Simulation summary

When Ni12RhGa3 (P4/mmm) is calculated with r2SCAN meta-GGA, the Ni–Ga nearest-neighbor distance is 2.49 Å, the d_NN(Ni–Ni) is 2.50 Å and the Ni–Rh nearest-neighbor distance is 2.51 Å.
When Bi2PtSr6 (P-62m, No. 189) is calculated with r²SCAN+rVV10, the Sr–Pt nearest-neighbor distance is 3.21 Å and the Sr–Bi nearest-neighbor distance is 3.42 Å.
When AgTl2BrCl2 (Cmcm, No. 63) is calculated with r²SCAN+rVV10, the Ag–Cl nearest-neighbor distance is 2.61 Å, the Ag–Br nearest-neighbor distance is 2.64 Å and the Tl–Cl nearest-neighbor distance is 2.88 Å.
When PuAuBaTe3 (Cmcm, No. 63) is calculated with r²SCAN+rVV10, the Au–Te nearest-neighbor distance is 2.76 Å, the Pu–Te nearest-neighbor distance is 3.11 Å and the Ba–Te nearest-neighbor distance is 3.48 Å.
We ran r²SCAN+rVV10 on PbSr5S6 (C2/m, No. 12) and found that its Sr–S nearest-neighbor distance is 2.99 Å and its Pb–S nearest-neighbor distance is 3.01 Å.
When KPI3 (P-1, No. 2) is calculated with r²SCAN+rVV10, the d_NN(P–P) is 2.22 Å, the P–I nearest-neighbor distance is 2.49 Å and the K–I nearest-neighbor distance is 3.44 Å.
We ran r²SCAN+rVV10 on EuCs2I4 (I4/mmm, No. 139) and found that its Eu–I nearest-neighbor distance is 3.12 Å and its Cs–I nearest-neighbor distance is 3.74 Å.
When SrCuGe (Imm2) is calculated with r2SCAN meta-GGA, the Cu–Ge nearest-neighbor distance is 2.57 Å, the Sr–Ge nearest-neighbor distance is 3.11 Å and the Sr–Cu nearest-neighbor distance is 3.14 Å.
We ran r2SCAN meta-GGA on Sc3PtN (Pnma) and found that its Sc–N nearest-neighbor distance is 2.22 Å and its Sc–Pt nearest-neighbor distance is 2.69 Å.
We ran r²SCAN+U on V3CoO8 (P1, No. 1) and found that its V–O nearest-neighbor distance is 1.66 Å and its Co–O nearest-neighbor distance is 1.92 Å.
When HfSc2Li2S6 (C2/m, No. 12) is calculated with r2SCAN meta-GGA, the Hf–S nearest-neighbor distance is 2.54 Å, the Sc–S nearest-neighbor distance is 2.57 Å and the Li–S nearest-neighbor distance is 2.65 Å.
When Ni2Co7Y3 (R-3m, No. 166) is calculated with r2SCAN meta-GGA, the d_NN(Co–Co) is 2.43 Å, the Co–Ni nearest-neighbor distance is 2.44 Å, the Y–Ni nearest-neighbor distance is 2.85 Å and the Y–Co nearest-neighbor distance is 2.87 Å.